- OH⁻-driven cleavage of the Si-O linkage of Si(OH)2F-OH in water, plus 3 explicit H2O, etchant conc. 1 M, proceeding associatively: DLPNO-CCSD(T)/CBS//B3LYP-D4 plus ωB97M-V/SMD solvation (remark: this method missed its lab check) Gibbs free energy barrier at 25 °C (largest rise from the reactants or any preceding minimum) 54.5 kJ/mol, decadic logarithm of the Eyring–Polanyi rate per bond in s⁻¹ at 25 °C with etchant at 1 mol dm⁻³ 3.3
- the aqueous cleavage of the Al-As bond of AlCl2(H2O)-AsH2 (a cluster model of AlAs) by HF, 3 further explicit waters, etchant at 1 mol/L, direct path with no adduct: ωB97M-V/C-PCM//B3LYP-D4 (remark: this method missed its lab check; the metal has fewer neighbors than in many solids, so may react far more easily than its film; the metal may hold too few waters; ωB97M-V's barriers on metals are below measured ones) Gibbs free energy barrier at 25 °C (largest rise from the reactants or any preceding minimum) 75.9 kJ/mol, decadic logarithm of the Eyring–Polanyi rate per bond in s⁻¹ at 25 °C with etchant at 1 mol dm⁻³ -0.5